ωB97M-V//ωB97X-D3(BJ) predicts that the gas-phase ligand exchange ZrH2F2 + SiH4 → ZrH3F + SiH3F (remark: not checked against measurements) has a reaction enthalpy ΔHr (298 K) of 116.8 kJ mol⁻¹, a molar Gibbs energy change on reaction at 100 °C and a pressure of 1 bar of 114.0 kJ mol⁻¹, a molar Gibbs energy change on reaction at 200 °C and a pressure of 1 bar of 113.2 kJ mol⁻¹, a molar Gibbs energy change on reaction at 300 °C and a pressure of 1 bar of 112.5 kJ mol⁻¹ and a molar Gibbs energy change on reaction at 400 °C and a pressure of 1 bar of 111.7 kJ mol⁻¹.

r2SCAN+rVV10//rev-vdW-DF2 gives the reaction MoCp(CO)2(NO)(g) + 8/3 O3(g) → Mo(s) + 4 CO2(g) + 3 CO(g) + 5/2 H2(g) + 1/2 N2(g) (remark: this method missed its lab check, putting depositions too far uphill) a reaction energy from total electronic energies of -18.62 eV, a ΔrG at 200 °C, pi = 1 bar for every gas of -23.19 eV, a ΔrG at 300 °C, pi = 1 bar for every gas of -24.03 eV and a ΔrG at 400 °C, pi = 1 bar for every gas of -24.88 eV.

r2SCAN predicts that an O atom (bonded to 3 In and 1 Zn; 2.75 Å from the defect) (the higher in coupling of 2 such) at an O vacancy with one H 2.5 Å away (charge -1; as H on metal; the missing O was bonded to 2 In, 1 Ga and 1 Zn; the metals nearest to the vacant site are In at 1.8 Å, In at 1.9 Å, In at 2.7 Å, In at 3.3 Å and Ga at 3.6 Å) in amorphous In-Ga-Zn oxide (In:Ga:Zn = 5:1:3) (remark: such values missed their lab check; a learned potential made the glass; it may ionize in a larger cell; metals trap two of the electrons, and in HSE06 such forms are almost never as stable as charge +1) has a C_Q(¹⁷O) of 1.66 MHz and a quadrupolar asymmetry of 0.40.

a mean-field microkinetic model on rev-vdW-DF2 (worse than guessing on published processes) predicts that thermal ALD of NiAl with alternating doses of Ni(acac)2 (first) and AlH(CH3)2 (second) on the (110) face of NiAl terminated by both aluminum and nickel (doses: 10 Pa for 2 s then 100 Pa for 10 s, with 5 s purges, acac: acetylacetonate) (remark: this model missed its lab check; the model has no sink for the precursor's carbon, so any that stays limits growth; saturation is unsure, as dense layers rebuild the surface; the cycles deposit an excess of the co-reactant's metal, with solid C favoured; the co-reactant alone keeps depositing its own metal; not yet steady) has a net Ni atom uptake per ALD cycle at 300 °C of 0.040 atoms/nm².

r2SCAN+rVV10//rev-vdW-DF2 gives the reaction Rh(Me-amd)(CO)2* + O* → Rh(CH3NC(CH3)NCH2)(CO)2* + OH* on Rh(111) precovered with 10.2 O per nm² (1.57 nm² cell, Me-amd: N,N'-dimethylacetamidinate) (remark: the same calculation in rev-vdW-DF2 missed its lab check on clean surfaces' barriers; the barrier may be too high, as the path starts above the reactants' lowest state; the slab's lower magnetic state isn't used) an activation energy relative to the separately adsorbed reactants of 1.95 eV.

PBEsol on r2SCAN+rVV10 geometries predicts that a free-standing (100) film of 6 cation layers cut from polar orthorhombic (Pca21) Hf0.5Zr0.5O2 (polar axis c, Hf and Zr in alternate planes, with 2 HCl taken up on each face per 26 Å² cell) (remark: not checked against measurements; the bare film is only metastable) has an adsorption energy per HCl relative to the bare film (negative if favorable) of -1.291 eV.

B3LYP-D4/C-PCM predicts that the fourth transition state in the aqueous cleavage of the Zr-O bond of Zr(OH)3-OZr(OH)3 (a cluster model of ZrO2) by H3PO4 (2 further explicit waters, etchant at 1 mol/L, a path on which the metal first binds the new group; at this point: Zr-O breaks) has a d(Zr–O) for the bond to the leaving group of 3.257 Å and an unsigned wavenumber of the imaginary mode of 75 1/cm.

LAK on r2SCAN geometries predicts that an In atom (bonded to 5 O; 2.62 Å from the defect) at interstitial H (charge +1; as a hydroxyl; nearest metals Zn at 2.3 Å, In at 2.4 Å, In at 2.6 Å, In at 2.7 Å and In at 3.5 Å) in a-In–Ga–Zn–O with cation ratio In:Ga:Zn = 3:2:1 (remark: such values missed their lab check, which had only other elements; a learned potential made the glass) has a QCC C_Q for In-115 of 189 MHz.

r2SCAN ΔSCF on r2SCAN+rVV10 geometries predicts that a C atom (bonded to 3 H and C; one of 4 alike) of intact adsorbed Si(OEt)4 on bare TiN(100) (coverage 0.86 per nm²) (remark: its lab check passed, but had no case like this; the hole is probably overscreened in this small cell) has a C 1s core-level binding energy relative to EF (calibrated against one experimental peak) of 286.24 eV.

r2SCAN predicts that an aluminum-for-silicon substitution next to a boron-for-carbon substitution in 4H-silicon carbide (P6_3mc) (4H polytype, charge 0, on the C site with 4 Si at 1.89 Å and the Si site with 4 C at 1.89 to 1.90 Å, atom: Si with 3 C at 1.87 to 1.93 Å and 1 B at 1.93 Å, 1.9 Å from the defect) has a QTAIM atomic charge of Si in the ground state of 2.57 e and a Δq_Bader(Si) relative to the pristine bulk of -0.16 e.

HISS gives a gallium-on-zinc antisite defect next to a tungsten-for-indium substitution in IGZO (InGaZnO4) (P2/m) (cation-ordered structure, In site coordinated by 6 O, average distance 2.19 Å, total magnetic moment 1 μB for q = +3 and 2 μB for q = +2) (remark: the pair isn't bound at some charges; the carrier changes its orbital on the way; from an extrapolated curve; such barriers missed their lab check, and real ones can be far lower) a classical activation energy for electron capture at charge +3, from the CC diagram of 0.01 eV and a classical hole capture barrier at charge +2 from the configuration coordinate diagram of 0.78 eV.

HSE06 gives Li on Ga's site in beta-Ga2O3 (C2/m) (charge -1, spin 1/2, on the Ga site with 4 O at a mean 1.84 Å, about Cs symmetry, nucleus: Ga with 6 O at 1.93 to 2.10 Å, 2.01 Å from the atom with the most spin, mean of 2 alike) (remark: the isotropic part lacks core polarization) an A_iso(⁶⁹Ga) of -67.5 MHz and a ⁶⁹Ga anisotropic hyperfine parameter b (A∥ = a + 2b) of -0.91 MHz.

ωB97M-V without VV10//ωB97X-D3(BJ) gives gaseous LaH(iPr)2 (name: hydridodiisopropyllanthanum) (remark: not checked against measurements) a mean static electronic polarisability of 20.3 Å³.

r2SCAN+rVV10 predicts that the reaction O-Ti(NMe2)3* + H2O → O-Ti(NMe2)2(OH)* + HNMe2 (co-reactant's ligand exchange; following O-H* + Ti(NMe2)4 → O-Ti(NMe2)3* + HNMe2; the grafted Ti is bonded to two O and one OH of the surface) on hydroxylated ZrO2(001) of the monoclinic phase, with 7.5 bridging OH groups per nm² (simulation box cross-sectional area: 1.07 nm2) (remark: this method missed its lab check on barriers; a higher saddle may lie on the way; a lower path may exist; the barrier may be largely the molecule's release from another site) has an activation energy Ea measured from the adsorbed state of 1.74 eV, an energy of the transition state with respect to the infinitely separated reactants of 0.83 eV and a reverse activation energy relative to the adsorbed products of 2.45 eV.

r2SCAN predicts that Ti on Hf's site near the interface of monoclinic HfO2(001) on amorphous SiO2 (0.8 Å into the monoclinic HfO2 from interface 2, at a site bonded to 7 O) (remark: one site in one model; the same calculation in HSE06 missed its lab check) has a Fermi level above the monoclinic HfO2 VBM at which charge states 0 and -1 have equal formation energy of 4.09 eV.

HSE06 predicts that a nitrogen-for-oxygen substitution next to a lithium interstitial in alpha-quartz silica (net magnetization 1 μB (q = +1), 0 μB (q = 0)) (remark: such barriers missed their lab check, and real ones can be far lower) has a classical hole capture barrier at charge 0 from the configuration coordinate diagram of 0.23 eV and a nonradiative hole capture barrier in the Marcus approximation, charge state 0 before capture of 0.18 eV.